First-principles data

At the GGA-PBEsol level, lanthanum iridium germanide (LaIr3Ge2) (P6/mmm) shows a cell length a of 5.622 Å and a cell parameter along the c axis of 3.814 Å.
At the GGA-PBEsol level, the (11-20) surface of InAl4P5 (R3m) (7.8 Å film) shows an electron affinity χ of 4.37 eV.
At the GGA-PBEsol level, the (11-20) surface of α-NiS (P63/mmc) (6.8 Å film) shows a surface energy per unit area of 0.50 J/m².
According to PET-MAD-S 1.6 (machine-learned potential), Bi7As (R3m) has a θD^el of 123.3 K.
According to GGA-PBE, the (0001) surface plane of alpha-quartz beryllium fluoride (slab thickness = 12.2 Å) has an ionization energy of 8.91 eV.
At the GGA-PBE level, the (11-20) surface of Al2PAs (P3m1) (5.9 Å film) shows a calculated minimum direct energy gap of 1.391 eV.
At the GGA-PBEsol level, the (110) surface plane of intermetallic Ni2AuBi (Fm-3m) (slab thickness = 4.4 Å) shows a density of electronic states g(E) within roughly 0.2 eV on either side of the Fermi level of 1.190 states/eV per atom.
According to GGA-PBEsol, In substituting for Hg in CdHgZn2Se2S2 (Pm) (1 in 4) has a cell length a of 7.012 Å, a b-axis lattice constant of 4.045 Å, a cell parameter along the c axis of 7.089 Å, an average of the 4 shortest interatomic distances from the doping site of 2.580 Å and a ΔV/V (per-atom volumes) of 0.876 %.
According to PBE+D3(BJ), a nanosheet of molybdenum rhenium selenide (MoReSe4) (Cm) (layer count 1) has a ⟨dNN⟩ of 2.516 Å, a thickness t measured between outermost atomic centres of 3.609 Å, a cell length a of 3.201 Å and a b-axis lattice constant of 5.708 Å.
According to HSE06@PBE, the (11-20) surface plane of barium calcium sulfide (BaCa2S3) (P-3m1) (slab thickness = 4.1 Å) has an electron affinity χ of 1.60 eV.
At the GGA-PBE level, the (11-20) surface plane of zirconium titanium vanadium nitride (ZrTiVN3) (P3m1) (slab thickness = 7.6 Å) shows a work function of 2.79 eV.
According to GGA-PBEsol, the (100) surface plane of orthorhombic nickel germanide (slab thickness = 10.8 Å) has a work function of 4.70 eV.
At the GGA-PBE level, Bi3YLu2O9 (P31m) shows a calculated Eg of 2.11 eV.
At the DFT-LDA level, tungsten replacing tantalum (W(Ta)) in vanadium tantalum carbide (VTaC2) (R-3m) (1/7 substitution) shows a density of electronic states g(E) within roughly 0.4 eV on either side of the Fermi level of 0.424 states/eV per atom.
According to GGA-PBE, GaTa4Se8 (F-43m) (remark: doubtful) has a density of electronic states g(E) within roughly 0.4 eV on either side of the Fermi level of 0.411 states/eV per atom.
At the HSEsol level, a sheet of HfSnS2Se2 (P2/m) (1 layer) (remark: doubtful: the run may have ended in a false, metastable or unconverged electronic or spin state) shows a work function of 6.36 eV.